First-principles data

| Crystal | Space group | Functional | Remark | Result |
|---|---|---|---|---|
| Sr2CoO6H6 | P2_1/c | r²SCAN+U | - | elastic constant C44 41.4 GPa; elastic constant C55 34.4 GPa; elastic constant C66 34.3 GPa; elastic constant C15 -3.7 GPa; elastic constant C25 -6.1 GPa; elastic constant C35 -0.4 GPa |
| CsC2AsH6Se2 | C2/c | DFT (r2SCAN) | elastically unstable | elastic constant C46 -3.6 GPa |
| WScN3 | P2_1/m | DFT (r2SCAN) | - | elastic constant C44 58.0 GPa; elastic constant C55 29.0 GPa; elastic constant C66 66.4 GPa; elastic constant C15 11.9 GPa; elastic constant C25 36.1 GPa; elastic constant C35 24.8 GPa |
| kesterite ZnCu2GeS4 | - | DFT (r2SCAN) | - | elastic constant C11 114 GPa; elastic constant C12 66.5 GPa; elastic constant C13 68.0 GPa; elastic constant C33 115 GPa; elastic constant C44 51.7 GPa; elastic constant C66 52.4 GPa |
| C8H9IO2 | Cmc2_1 | r²SCAN+rVV10 | - | elastic constant C11 16.9 GPa; elastic constant C12 8.5 GPa; elastic constant C13 7.6 GPa; elastic constant C22 15.7 GPa; elastic constant C23 9.9 GPa; elastic constant C33 16.0 GPa |
| Rh6Mg2C | Fm-3m | DFT (r2SCAN) | - | elastic constant C11 305 GPa; elastic constant C12 163 GPa; elastic constant C44 114 GPa |
| TiZr2 | Cmcm | DFT (r2SCAN) | - | elastic constant C44 43.3 GPa; elastic constant C55 40.9 GPa; elastic constant C66 44.3 GPa |
| HgAg4Si2S7 | Cc | DFT (r2SCAN) | - | elastic constant C46 0.3 GPa |